{"compound": "TiZnGa", "system": "(11-20)-oriented film, about 8 Å thick, with Pb for the outermost Ga", "method": "r2SCAN", "electron work function [eV]": 4.3}
{"compound": "YRhZn4", "space_group": "F-43m", "system": "Hf substituting for Y, 1 in 4", "method": "r2SCAN", "a [angstrom]": 7.157, "mean distance between the dopant and its 16 nearest neighbours [angstrom]": 2.927, "change in average atomic volume [%]": -0.992}
{"compound": "LaPd2GaGe", "space_group": "P4/nmm", "system": "(100) surface, 4.3 Å film", "method": "rev-vdW-DF2", "remark": "doubtful: it includes the strain energy of another functional's geometry", "surface energy per unit area [J/m²]": 1.3}
{"compound": "Ga5AlN3Sb3", "space_group": "Cm", "method": "HSE06", "atomic volume [A^3/atom]": 18}
{"compound": "Ta3WIr4", "space_group": "Pmmm", "system": "silver incorporated on the iridium sublattice (next to 4 Ir and 8 Ta), 1 in 16", "method": "MACE-MPA-0 (machine-learned potential)", "substitution energy E_sub [eV]": 2.0}
{"compound": "Pb3Sn2Se2Te3", "space_group": "C2/m", "system": "(100) facet, 6.4 Å film", "method": "HSE12", "calculated lowest direct band-gap energy E_dir [eV]": 0.638}
{"compound": "MnAl", "space_group": "Pm-3m", "method": "WC", "density of electronic states g(E) within roughly 0.4 eV on either side of the Fermi level [states/eV per atom]": 1.041, "near-E_F spin polarization [%]": -34.81}
{"compound": "RuCo3", "space_group": "P-6m2", "system": "(11-20) surface, 3.8 Å film", "method": "HISS", "magnetization M [μ_B/atom]": 2.0}
{"compound": "CdZn3Se2Te2", "space_group": "Pmm2", "system": "arsenic incorporated on the selenium sublattice (next to 4 Zn), 1 in 8", "method": "r2SCAN", "substitution energy E_sub [eV]": 1.9}
{"compound": "BaSrSn4O6", "space_group": "Amm2", "method": "SCAN", "m_e* [m₀]": 0.21}
{"compound": "ReSeTe", "system": "sulfur incorporated on the selenium sublattice (site 1 of 2) in a sheet, 1 in 12", "method": "r2SCAN", "a [angstrom]": 6.839, "lattice parameter b [angstrom]": 7.040, "height difference Δz between the highest and lowest atoms [angstrom]": 3.787, "mean distance between the dopant and its 3 nearest neighbours [angstrom]": 2.348, "change in the in-plane area per atom [%]": -0.192}
{"compound": "Ti3IrRh2", "space_group": "P4/mmm", "system": "(101) surface, 8.4 Å film", "method": "r2SCAN", "electron work function [eV]": 3.6}